## TaVIr10 (space group C2/m, monoclinic)
DFT-LDA results
remark: doubtful: it includes the strain energy of another functional's geometry
energy of mixing from VIr5 and TaIr5 in the Cmmm structure: 7.925 meV/atom